crystal  space group  case  theory  result
defect chalcopyrite HgIn₂Se₄  -  -  r2SCAN+rVV10  G-modulus 16 GPa; elastic modulus 41 GPa
Ta2NbOs  Fm-3m  -  r2SCAN  bulk modulus K 254 GPa
Nb4GaC2  Cmcm  (130) surface  r2SCAN  workfunction 4.27 eV
Na₂La₂PtO₆  #5  -  r2SCAN  ρ 6.88 g/cc; energy relative to competing phases 2 meV atom⁻¹; E_coh per atom 5.38 eV/atom
Mn₄N₃  #139  (001) surface  r2SCAN  surface energy σ 1.12 J/m²
Ti5NbC5  C2/m  -  r2SCAN  volume 11.3 Å3/atom
NbNiAl  #38  (120) surface  r2SCAN  surface energy σ 2.42 J/m²
CoMnN₂  #166  (112̄6) surface  r2SCAN  surface energy σ 1.83 J/m²